Computed values

Br6CsHg2Li (space group P1) by r2SCAN+rVV10 → energy of formation -1.09 eV per atom
SSeV (space group P21/m) by DFT (r2SCAN) → volume 19.7 Å³ per atom
cubic double perovskite Sr2MnMoO6 (space group Fm-3m) by r2SCAN+U → density 5.41 g/cm³, energy above competing phases 27 meV/atom [expt.: density 5.516 g/cm³ ((NH4)3FeF6 type, X-ray density)]
Cs2InBSe6 (space group P1) by r2SCAN+rVV10 → density 4.56 g/cm³, energy above competing phases 36 meV/atom, cohesive energy 3.45 eV/atom
Na7O2Cl3 (space group I4/mmm) by DFT (r2SCAN) → volume 18.8 Å³ per atom
Mo5Na4O16 (space group I4/mmm) by DFT (r2SCAN) → volume 12.1 Å³ per atom
AlCsHg2Te4 (space group I-42d) by DFT (PBE) → calculated least direct gap 1.89 eV
KS2Sm (space group R-3m) by r2SCAN+rVV10 → energy of formation -2.18 eV per atom
Br2Na4O (space group I4/mmm) by DFT (PBE) → calculated band gap 2.00 eV
tungsten hexachloride (WCl6) (space group Cm) by an optimally tuned hybrid (PBE-based) → tuned share of exact exchange at short range 36.0 %, spread of the Wannier function that it's tuned on 5.08 Å²
B4LaRe4 (space group P42/n) by DFT (r2SCAN) → net moment 0.00 μB per atom
Cu2In2S4Ti (space group P42/mcm) by DFT (r2SCAN) → density 4.48 g/cm³, energy above competing phases 112 meV/atom, cohesive energy 3.96 eV/atom